Computed values

rev-vdW-DF2 gives an atomic I adlayer on Si-terminated hexagonal MoSi2(10-11) (1.07 nm² cell) (remark: not checked against measurements) a mean formation energy per adsorbate (5.6 per nm², against I2(g)) of -1.29 eV.
r²SCAN+SOC + Boltzmann transport with a constant mean free path predicts that Nb2Be17 (R-3m) (r2SCAN structure) (remark: the same calculation in r2SCAN missed its lab check) has an ordinary weak-field Hall coefficient at 295 K (negative if electron-like) (field along a) of 4.11 ×10⁻¹⁰ m³/C, an ordinary weak-field Hall coefficient at 295 K (negative if electron-like) (field along c) of 0.717 ×10⁻¹⁰ m³/C and an ordinary weak-field Hall coefficient at 295 K (negative if electron-like) (averaged over directions) of 2.98 ×10⁻¹⁰ m³/C.
TASK gives V_O near the a-HfO2/a-In3GaZn2O8 interface (1.7 Å into the amorphous In3GaZn2O8 from interface 1, at a site bonded to 1 Ga + 2 In + 1 Zn) (remark: one site in one model; a nearby site is lower; a lower state of another sort isn't counted; a lower structure may be missing; the same calculation in HSE06 missed its lab check) a transition level above valence band of amorphous In3GaZn2O8 (+2/0) of 1.06 eV.
ωB97M-V//ωB97X-D3(BJ) predicts that the gas-phase dissociation GaMe2(AsH3)⁺ → GaMe2⁺ + AsH3 (remark: not checked against measurements) has a dissociation energy at 0 K of 0.81 eV.
HSE06 on r²SCAN geometries predicts that an O atom (bonded to 3 Zn; 3.76 Å from the defect) at an O vacancy (charge 0; the missing O was bonded to 1 In, 1 Ga and 2 Zn; nearest metals Ga at 1.6 Å, Zn at 1.7 Å, In at 2.4 Å, Zn at 2.6 Å and Zn at 3.3 Å) in amorphous In-Ga-Zn oxide (In:Ga:Zn = 1:1:4) (remark: such values missed their lab check; a learned potential made the glass) has a quadrupole coupling C_Q of ¹⁷O of -3.95 MHz.
HSE06-D3//r²SCAN+rVV10 gives HCHO adsorbed on bare anatase TiO2(101) (coverage 0.86 per nm², intact) an adsorption energy (negative if bound) of -1.12 eV.
PBE0-D3(BJ) on r²SCAN+rVV10 geometries predicts that the reaction Si-O + H2 → Si-H + H-O of one molecule with one Si-O bond in Si40O40N18C10H14 model of amorphous SiOCN with 11 at.% hydrogen (at one 1.67 Å bond picked for a low transition state, with the attacked Si bonded to 3 O and 1 C, and the leaving O to 2 Si at an angle of 158° to the bond) (remark: the glass is a bond-switching model) has a calculated gap of the cell at Γ (before the molecule comes) of 6.46 eV, a calculated gap of the cell at Γ (with the molecule beside it, before it reacts) of 6.54 eV and a calculated gap of the cell at Γ (in the product) of 6.51 eV.
rev-vdW-DF2 gives Sn in place of one Rh atom 0.5 Å below the Si-terminated MnP-type RhSi(011) surface (axes b < a < c, Sn relaxes off the site) (remark: this method missed its lab check on pure metals; reference state: a whole plane shifted sideways, so it may depend on the slab's size) a segregation energy (from the like site 3.3 Å deep, negative if this site is favored) of -1.72 eV.